Simulation summary

GeO4Sn in Cmmm by DFT (PBEsol) => lattice constant a 6.449 Å, lattice constant b 6.561 Å, lattice constant c 3.061 Å, density 6.548 g/cm³, mean distance to the nearest neighbour 1.928 Å, shortest distance between two atoms 1.881 Å
Hf2O8SiSn in I-4m2 by DFT (PBE) => lattice constant a 6.747 Å, lattice constant c 6.417 Å, density 7.183 g/cm³, mean distance to the nearest neighbour 1.852 Å, mean distance from Si to its 4 nearest neighbours 1.659 Å
Cd3MgS6Zn2 in P1 by DFT (PBE) => lattice constant a 4.041 Å, lattice constant b 6.615 Å, lattice constant c 10.74 Å
AsGa2N in R3m, S replacing N (S_N), 14.3% S doping by DFT (PBEsol) => lattice constant a 3.681 Å, lattice constant c 18.30 Å, mean distance from the doped site to its 4 nearest neighbours 2.555 Å, change in volume per atom 5.208 %
Y6O8Cl in P-1, middle pair by DFT (PBE) => lattice constant a 7.158 Å, lattice constant b 7.318 Å, lattice constant c 9.622 Å, shortest distance between the two Cl atoms 3.659 Å
Ga2Al2PAs3 in P3m1, Te substituting for As (next to 3 Al and 1 Ga), 16.7% Te by DFT (PBE) => lattice constant a 4.031 Å, lattice constant c 13.82 Å, mean distance from the doped site to its 4 nearest neighbours 2.860 Å, change in volume per atom 6.100 %
HfSnS4 in P2/m, Nb substituting for Hf, under +1.5% of biaxial strain in the (100) plane ({0001} on the underlying hexagonal axes), 1 in 4 by PBE+D3(BJ) => lattice constant a 5.694 Å, lattice constant b 3.679 Å, lattice constant c 6.453 Å, mean distance from the doped site to its 6 nearest neighbours 2.487 Å, change in volume per atom -0.479 %
InN5Sc4 in C2/m, O replacing N (O_N) (next to 6 Sc), site fraction 1/15 by DFT (PBEsol) => lattice constant a 10.53 Å, lattice constant b 3.189 Å, lattice constant c 7.790 Å, mean distance from the doped site to its 6 nearest neighbours 2.286 Å, change in volume per atom -0.244 %
orthorhombic antimony triselenide in Pnma, I replacing Se (I_Se) (3-fold site), site fraction 1/24 by r2SCAN+D3(BJ) => lattice constant a 12.03 Å, lattice constant b 4.047 Å, lattice constant c 11.62 Å, mean distance from the doped site to its 3 nearest neighbours 3.162 Å, change in volume per atom 2.107 %
Sb4SeTe5 in P1 by PBE+D3(BJ) => lattice constant a 4.231 Å, lattice constant b 7.327 Å, lattice constant c 10.17 Å
LaSbTe in Cmme, Pb replacing Sb (Pb_Sb), +0.8% biaxial strain in the (110) plane (indexed on the ordered cell), 1 in 8 by DFT (PBE) => lattice constant a 6.271 Å, lattice constant b 6.306 Å, lattice constant c 9.719 Å, mean distance from the doped site to its 8 nearest neighbours 3.361 Å, change in volume per atom 0.465 %
C15 Cr2Nb, Ta replacing Nb (Ta_Nb), site fraction 1/8 by DFT (PBE) => lattice constant a 6.941 Å, mean distance from the doped site to its 16 nearest neighbours 2.906 Å, change in volume per atom -0.086 %
Fe6GePt in P4/mmm by DFT (PBE) => lattice constant a 3.766 Å, lattice constant c 7.035 Å, density 10.03 g/cm³, mean distance to the nearest neighbour 2.556 Å, mean distance from Ge to its 12 nearest neighbours 2.578 Å
SnSiGe2 in R3m by DFT (PBE) => lattice constant a 4.175 Å, lattice constant c 20.53 Å, density 4.693 g/cm³, mean distance to the nearest neighbour 2.493 Å, shortest distance between two atoms other than H 2.421 Å
Ta3Ga2 in P4/mbm by DFT (PBE) => lattice constant a 6.925 Å, lattice constant c 3.518 Å
O6Pb2RuTi in I4/m, F replacing O (F_O) (site 1 of 2), 8.33% F doping by DFT (PBEsol) => lattice constant a 5.597 Å, lattice constant c 7.876 Å, mean distance from the doped site to its 2 nearest neighbours 2.117 Å, change in volume per atom 2.183 %